Simulation summary

reaction MoH2Cp2* → MoH2(Cp)* + (Cp)* on Mo(110) precovered with 1.7 (Cp) per nm², 1.75 nm² surface supercell | rev-vdW-DF2 | magnitude of the transition state's imaginary frequency (rigid slab) 120 cm-1